{"formula": "YTiSn", "sg": "P4/nmm", "case": "on the lattice of YTiGe", "xc": "WC", "electronic density of states near the Fermi level (within about 0.2 eV) [states/eV per atom]": 1.081}